Computed values

Q: What does LAK on r2SCAN geometries give for an O atom (bonded to 4 Zn; 3.42 Å from the defect) at an O vacancy (charge +2; the missing O was bonded to 1 In, 1 Ga and 2 Zn; nearest metals Zn at 1.7 Å, Zn at 2.1 Å, Ga at 2.3 Å, In at 2.7 Å and Zn at 3.1 Å) in amorphous In-Ga-Zn oxide (In:Ga:Zn = 1:1:4) (remark: such values missed their lab check; a learned potential made the glass)?
A: The quadrupole coupling C_Q of ¹⁷O is 2.39 MHz.